Ba2GaNbO6 (Fm-3m), -1.5% biaxial strain in the (111) plane
functional: PBEsol
energy relative to the unstrained cell: 6.585 meV/atom
mean in-plane stress, positive in tension: -5.563 GPa

AlInN$_{4}$Sc$_{2}$ (Pm), +2% strain along the [010] axis, no transverse cell relaxation
functional: r²SCAN
energy relative to the unstrained cell: 4.186 meV/atom
uniaxial stress, positive in tension: 4.889 GPa

Mn (R$\bar{3}$m), (0001) biaxial strain, ε = +2%
functional: PET-OMAD-S (machine-learned potential)
energy relative to the unstrained cell: 12.80 meV/atom
mean in-plane stress, positive in tension: 9.227 GPa

zinc-blende InP (F$\bar{4}$3m), uniaxial strain ε = +0.8% along [110]
functional: PBEsol
energy relative to the unstrained cell: 0.438 meV/atom
uniaxial stress, positive in tension: 0.690 GPa

O$_{2}$Si (P6$_{3}$22), +2.4% strain along the [0001] axis, no transverse cell relaxation
functional: Vashishta (force field)
energy relative to the unstrained cell: 2.185 meV/atom
uniaxial stress, positive in tension: 1.918 GPa

InN (F$\bar{4}$3m), (001) biaxial strain, ε = -1.6%
functional: PET-OMat-S+D3(BJ) (machine-learned potential)
energy relative to the unstrained cell: 3.694 meV/atom
mean in-plane stress, positive in tension: -2.378 GPa

WC-type NbN (P-6m2), +3.6% shear strain between [11-20] and [0001]
functional: MACE-MPA-0 (machine-learned potential)
energy relative to the unstrained cell: 6.089 meV/atom
shear stress: 4.915 GPa

GaLi$_{2}$Te$_{4}$Tl (I$\bar{4}$), uniaxial strain ε = -2% along [001]
functional: PBEsol
energy relative to the unstrained cell: 0.718 meV/atom
uniaxial stress, positive in tension: -0.356 GPa

Ga3AlAsSb3 (Pmm2), -1.2% biaxial strain in the (100) plane
functional: PBEsol
energy relative to the unstrained cell: 2.930 meV/atom
mean in-plane stress, positive in tension: -1.460 GPa

Al$_{6}$AsP$_{5}$ (P$\bar{4}$m2), uniaxial strain ε = -0.8% along [001]
functional: PBEsol
energy relative to the unstrained cell: 0.342 meV/atom
uniaxial stress, positive in tension: -0.627 GPa

Al$_{2}$In$_{3}$P$_{2}$Sb$_{3}$ (R3m), (0001) biaxial strain, ε = +1.5%
functional: r²SCAN
energy relative to the unstrained cell: 4.772 meV/atom
mean in-plane stress, positive in tension: 1.719 GPa

AlAs$_{3}$Ga$_{3}$P (R3m), (11$\bar{2}$0) biaxial strain, ε = -2.4%
functional: PBEsol
energy relative to the unstrained cell: 12.81 meV/atom
mean in-plane stress, positive in tension: -3.947 GPa

Pt$_{3}$Si$_{3}$Ti$_{2}$Zr (P3m1), (0001) biaxial strain, ε = -2%
functional: PBEsol
energy relative to the unstrained cell: 13.90 meV/atom
mean in-plane stress, positive in tension: -6.534 GPa

Al$_{2}$InN$_{3}$ (I$\bar{4}$m2), (001) biaxial strain, ε = +0.5%
functional: PBEsol
energy relative to the unstrained cell: 0.334 meV/atom
mean in-plane stress, positive in tension: 1.018 GPa

GaIn3As4 (P-3m1), +4.5% shear strain between [1-100] and [0001]
functional: PBEsol
energy relative to the unstrained cell: 4.626 meV/atom
shear stress: 1.148 GPa

F$_{6}$KRhSr (P312), (11$\bar{2}$0) biaxial strain, ε$_{∥}$ = +1.5%, ε$_{⊥}$ = 0
functional: r²SCAN
energy relative to the unstrained cell: 2.622 meV/atom
mean in-plane stress, positive in tension: 1.635 GPa

C$_{2}$CuNa (P4/mmm), uniaxial strain ε = -0.5% along [100]
functional: PBEsol
energy relative to the unstrained cell: 0.049 meV/atom
uniaxial stress, positive in tension: -0.186 GPa

Al3GaP2As2 (Amm2), -1.6% uniaxial strain along [100]
functional: GFN1-xTB (tight binding)
energy relative to the unstrained cell: 1.692 meV/atom
uniaxial stress, positive in tension: -1.582 GPa

BaCF (C2/m), +1.2% biaxial strain in the (001) plane
functional: r²SCAN
energy relative to the unstrained cell: 1.478 meV/atom
mean in-plane stress, positive in tension: 0.910 GPa

NbP$_{2}$ (C2/m), uniaxial strain ε = +2.4% along [010]
functional: optB88-vdW
energy relative to the unstrained cell: 5.841 meV/atom
uniaxial stress, positive in tension: 4.582 GPa

Bi$_{2}$HfMgO$_{6}$ (R3), +3% shear, axes [11$\bar{2}$0] and [0001]
functional: PBEsol
energy relative to the unstrained cell: 1.709 meV/atom
shear stress: 1.359 GPa

cubic CdSe (F$\bar{4}$3m), uniaxial strain ε = +3% along [111]
functional: Stillinger-Weber (force field)
energy relative to the unstrained cell: 6.706 meV/atom
uniaxial stress, positive in tension: 2.593 GPa

AlAs$_{2}$B (R3m), (0001) biaxial strain, ε = +2%
functional: PBEsol
energy relative to the unstrained cell: 7.966 meV/atom
mean in-plane stress, positive in tension: 3.513 GPa

CuInS$_{4}$Si (I$\bar{4}$), (001) biaxial strain, ε$_{∥}$ = +1%, ε$_{⊥}$ = 0
functional: r²SCAN
energy relative to the unstrained cell: 1.274 meV/atom
mean in-plane stress, positive in tension: 0.918 GPa